{"formula": "Th2Sn2N2S3", "sg": "R-3m", "xc": "DFT-HSE06", "calculated bandgap energy [eV]": 1.2}
{"formula": "BiAlS3", "sg": "Ama2", "xc": "r2SCAN+rVV10", "avg. intralayer electron eff. mass [m0]": 0.77}
{"formula": "LaTeF", "sg": "P6_3/mmc", "xc": "an independent-particle absorption spectrum (r2SCAN+rVV10, shifted to HSE06's gap)", "refractive-index anisotropy at 589 nm": 0.302, "refractive index n (λ = 589 nm)": 2.92, "calculated absorption onset offset E_onset − Eg [eV]": 0.08}
{"formula": "tetragonal molybdenum digermanide", "case": "element: Ge", "xc": "DFT-r2SCAN", "principal component of the electric field gradient at the germanium nucleus [10²¹ V/m²]": -0.68, "asymmetry parameter of the electric field gradient at the germanium site": 0.00, "quadrupole coupling of ⁷³Ge [MHz]": 3.24, "frequency of ⁷³Ge's highest NQR line [MHz]": 0.54}